{"compound": "sphalerite ZnSe", "system": "carbon atom occupying a selenium lattice site", "method": "DD-RSH-CAM", "shortest C–Zn separation, defect charge 0 [Å]": 2.08, "C dopant offset from the lattice site at q = 0 [Å]": 0.10, "shortest C–Zn separation, defect charge -1 [Å]": 2.01, "C dopant offset from the lattice site at q = -1 [Å]": 0.11, "shortest C–Zn separation, defect charge -2 [Å]": 1.96, "C dopant offset from the lattice site at q = -2 [Å]": 0.02}
{"compound": "dried amorphous SiO2, with strained, exposed Si and 1.4 free OH per nm²", "system": "reaction MoO2Cl2 → MoO2Cl2* (in which the surface's O-Si bond parts) at a full inhibitor layer of (dimethylamino)trimethylsilane (bound by SiMe3(NMe2) → SiC3H9* + C2H6N*; 0.7 per nm²), 1.45 nm² cell", "method": "r²SCAN+rVV10", "remark": "not checked against measurements; an unconfirmed saddle; one patch of a glass that a learned potential made; the slab has a lower form", "ΔETS (vs. separated reactants) [eV]": -0.14, "activation energy Ea referenced to the adsorbed state [eV]": 0.73}